LAK on r2SCAN geometries predicts that an O atom (bonded to 2 In and 1 Ga; 3.41 Å from the defect) at an O vacancy holding one H (charge +1; as H on metal; the missing O was bonded to 1 In, 1 Ga and 1 Zn; nearest metals Ga at 1.8 Å, Zn at 1.9 Å, In at 2.2 Å, Zn at 3.2 Å and Ga at 3.2 Å) in a-InGaZnO$_4$ model prepared by cooling at 270 K/ps (remark: such values missed their lab check; a learned potential made the glass) has a C_Q(¹⁷O) of 4.71 MHz.
ωB97X-D3(BJ) predicts that gaseous GaMe(nBu)⁻ (singlet, anion of: butyl(methyl)gallium) has a ZPE of 4.203 eV.
rev-vdW-DF2 gives Rh(acac)3 adsorbed on Rh(111) precovered with 1.3 acac per nm² (1.57 nm² cell, acac: acetylacetonate) a closest C(ads)–Rh(surf) contact of 2.15 Å, a closest O(ads)–Rh(surf) contact of 2.05 Å, a maximum C-C bond length within the adsorbate of 1.52 Å, a maximum Rh–O bond distance in the adsorbate of 2.09 Å and a maximum C–O bond distance in the adsorbate of 1.42 Å.
ωB97M-V/SMD//B3LYP-D4 gives the aqueous cleavage of the Si-N bond of Si(NHSiH3)2(NH2)-NHSiH3 (a cluster model of silicon nitride) by OH⁻ (3 further explicit waters, etchant at 1 mol/L, associative path) (remark: this method missed its lab check) an electronic energy of the reactant complex relative to the isolated reactants of -36.6 kJ mol⁻¹, an E$_{el}$(TS1, Si-O formation) − E$_{el}$(separated reactants) of -19.0 kJ mol⁻¹, an electronic energy of INT1 (adduct) relative to the isolated reactants of -55.9 kJ mol⁻¹, an electronic energy of TS2 (H transfer) relative to the separated reactants of -22.9 kJ mol⁻¹, a ΔE$_{elec}$ of INT2 (adduct) vs. separated reactants of -34.3 kJ mol⁻¹ and an electronic energy of TS3 (Si-N bond cleavage) relative to the separated reactants of -31.0 kJ mol⁻¹.
r2SCAN+rVV10 gives Au_5/WC(0001)-W (clean surface, W-terminated) (best structure from the search, no reaction with the substrate) (remark: this method missed its lab check; a larger cell may hold a lower, longer shape) an energy gain per atom on clustering of isolated adatoms (positive if clustering is favourable) of 0.02 eV, a reaction energy for cluster(N) → cluster(N−1) + isolated adatom, all adsorbed of 0.06 eV, a formation energy per atom with respect to bulk metal of -0.36 eV, an average binding energy per atom of the supported cluster, free-atom reference (positive = bound) of 4.18 eV and an E_3 + E_2 − E$_N$ (adsorbed clusters, N the total number of atoms) of 0.25 eV.
r2SCAN+rVV10 gives the reaction Si-O + H2O → Si-OH + H-O of one molecule with one Si-O bond in Al$_2$SiO$_5$ in the amorphous state (at one 1.57 Å bond picked for a low transition state, with the attacked Si bonded to 4 O, and the leaving O to 1 Si and 1 Al at an angle of 147° to the bond, in the product) (remark: a learned potential made the glass; other bonds change too; the attacked bond doesn't fully break) a Bader charge on the attacked Si atom of 3.24 e, a net Bader charge on the departing O of -1.53 e, a Bader charge on the O atom of the molecule of -1.48 e and a partial charge (Bader) on the transferred H of 0.67 e.
r2SCAN+rVV10 predicts that a free-standing (001) film of 8 cation layers cut from tetragonal (P42/nmc) HfO2 (indexed on a 3.6 × 3.6 × 5.2 Å cell, bare) (remark: not checked against measurements) has a mean surface M–(μ_2-O) bond distance of 2.01 Å, a mean Bader charge of 2-coordinate oxygen at the surface of -1.26 e, a mean surface M–(μ_3-O) bond distance of 2.12 Å and a mean Bader charge of 3-coordinate oxygen at the surface of -1.32 e.
r2SCAN predicts that the C$_{Si}$-B$_{Si}$ complex in 4H-SiC (4H polytype, charge +1, C1 symmetry, atom: the defect's B, with 3 C as neighbours) (remark: the structure may be metastable in r2SCAN; the structure changed as it relaxed; further local modes may be missing) has a highest single-atom vibrational wavenumber with all other atoms frozen of 756 cm-1, a ν̃_E (intermediate-stiffness axis, all other atoms fixed) of 749 cm-1 and an Einstein-oscillator wavenumber ν̃_E for one atom vibrating along its axis of smallest force constant in an otherwise rigid lattice of 592 cm-1.